formula  symmetry  case  method  remark  result
LiAgSr2Te2F2  P-4m2  -  hybrid DFT (HSE06)  -  calculated electronic band gap 2.81 eV
ordered Ba0.75Sr0.25Po  Pm-3m  -  hybrid DFT (HSE06)  -  calculated electronic band gap 2.13 eV
ordered SnSe0.25S0.75  Pm  under biaxial strain of -3.6% in the (010) plane, other dimensions fixed  DFT (PBEsol)  -  total energy per atom referenced to zero strain 20.12 meV per atom; ⟨σ∥⟩ (tension positive) -4.179 GPa
dimanganese trisulfide  R-3c  P = 6 GPa  HSE12  -  calculated electronic band gap 0.00 eV
Rb4AuI2Cl  Imma  -  hybrid DFT (HSE06)  -  calculated electronic band gap 3.95 eV
NbNiSi  Pnma  -  DFT (r2SCAN)  -  formation energy per atom -0.76 eV/atom
CrSbBi  C2/m  with the lattice vectors of MoSbBi  hybrid DFT (HSE06)  -  calculated electronic band gap 0.00 eV
SrBiFeNbO6  R3  -0.75% isotropic strain within the (0001) plane  hybrid DFT (HSE06)  -  calculated electronic band gap 2.43 eV
CaPb2Hf3O9  Cmmm  P = 3 GPa  vdW-DF-cx  doubtful  mh* (harmonic average over directions) 1.605 mₑ
Ru3Al2Si  Cmmm  +1.5% isotropic strain within the (100) plane  optB86b-vdW  -  near-Fermi-level density of states (DOS, window half-width ≈ 0.2 eV) 0.597 states/eV per atom
PtCd4  Ccce  with the lattice vectors of PtSn4  DFT (r2SCAN)  -  near-Fermi-level density of states (DOS, window half-width ≈ 0.2 eV) 0.387 states/eV per atom
Mn2IrZn2PtAl2  P-4m2  -  HSEsol  -  net magnetization 1.01 μB/atom